Calculated properties

According to r²SCAN on HSE06 geometries, Zr on Hf's site next to interstitial Cu in monoclinic HfO2 [P21/c] (charge +2, spin 1/2, about C1 symmetry, nucleus: Hf with 7 O at 2.04 to 2.23 Å and 1 Cu at 2.55 Å, 2.55 Å from the atom with the most spin, the higher in isotropic coupling's size of 2 such) (remark: hardly checked against measurements for such a metal; the isotropic part lacks core polarization) has an isotropic ¹⁷⁷Hf hyperfine coupling a of -5.87 MHz and an axial ¹⁷⁷Hf hyperfine coupling b (A∥ = a + 2b) of -0.32 MHz.
According to PBEsol on HSE06 geometries, the Hf_Si–Na_i pair in alpha-quartz silica (charge 0, spin 1/2, about C1 symmetry, nucleus: Hf with 4 O at 1.95 to 2.03 Å, part of the defect and with the most spin) (remark: hardly checked against measurements for such a metal; this charge is never the stable one; the orbital term is left out, and may be large; the isotropic part lacks core polarization) has an isotropic ¹⁷⁷Hf hyperfine coupling a of 635 MHz and an axial ¹⁷⁷Hf hyperfine coupling b (A∥ = a + 2b) of 5.11 MHz.
According to r²SCAN on HSE06 geometries, the C_O–F_O pair in ordered Hf0.5Zr0.5O2 [Pc] (polar orthorhombic phase, Hf and Zr in alternate (001) planes, charge -2, spin 1/2, on the O site with 1 Hf and 2 Zr at a mean 2.11 Å and the O site with 2 Hf and 2 Zr at a mean 2.19 Å, about C1 symmetry, nucleus: Hf with 7 O at 2.05 to 2.26 Å, 3.23 Å from the atom with the most spin) (remark: hardly checked against measurements for such a metal; the isotropic part lacks core polarization) has an isotropic ¹⁷⁷Hf hyperfine coupling a of -13.2 MHz and an axial ¹⁷⁷Hf hyperfine coupling b (A∥ = a + 2b) of 2.60 MHz.
At the DD-PBE0 on HSE06 geometries level, the Hf_La–O_i pair in hexagonal lanthanum oxide [P-3m1] (charge 0, spin 1/2, about Cs symmetry, nucleus: Hf with 5 O at 2.00 to 2.11 Å, part of the defect, 3.32 Å from the atom with the most spin) (remark: this charge is never the stable one; the isotropic part lacks core polarization) shows an isotropic ¹⁷⁷Hf hyperfine coupling a of -8.39 MHz and an axial ¹⁷⁷Hf hyperfine coupling b (A∥ = a + 2b) of 1.87 MHz.
At the r²SCAN on HSE06 geometries level, the Hf_Ge–P_Ge pair in alpha-quartz germanium dioxide (charge 0, spin 1/2, about C1 symmetry, nucleus: Hf with 5 O at 1.92 to 2.23 Å, part of the defect, 4.63 Å from the atom with the most spin) (remark: this charge is never the stable one; the isotropic part lacks core polarization) shows an isotropic ¹⁷⁷Hf hyperfine coupling a of 7.64 MHz and an axial ¹⁷⁷Hf hyperfine coupling b (A∥ = a + 2b) of 0.59 MHz.